First-principles data

ωB97M-V/SMD//B3LYP-D4 run on aqueous reaction of OH⁻ and N(CH₃)₄⁺ with Si(OH)₃-NHSi(OH)₃ (a model cluster for Si3N4) that breaks the Si–N bond, 3 further explicit waters, etchant at 1 mol/L, its parts already together, associative path (remark: this method missed its lab check) finished: E_elec(PC) rel. to isolated reactants = -146.3 kJ/mol
ωB97M-V/SMD//B3LYP-D4 run on Si–Sb bond cleavage in Si(OH)₃–SbH₂ (cluster model of Sb-doped Si) by aqueous OH⁻, 3 further explicit waters, etchant at 1 mol/L, associative path (remark: this method missed its lab check) finished: E_elec(PC) rel. to isolated reactants = -155.1 kJ/mol
ωB97M-V/SMD//B3LYP-D4 run on aqueous cleavage of the Si-Si bond of Si(OH)₂-Si on an edge of a ten-atom silicon cage capped with H, as on a (100) face (a cluster model of silicon), by water (helped by H₃PO₄), 3 further explicit waters, etchant at 1 mol/L, associative path (remark: this method missed its lab check) finished: E_elec(PC) rel. to isolated reactants = -134.2 kJ/mol
ωB97M-V/SMD//B3LYP-D4 run on water-induced splitting of the Si–N linkage of SiF₃-NHSiH₃ (a molecular model of silicon nitride) in aqueous media, 4 further explicit waters, in pure water, associative path (remark: this method missed its lab check) finished: E_elec(PC) rel. to isolated reactants = -113.6 kJ/mol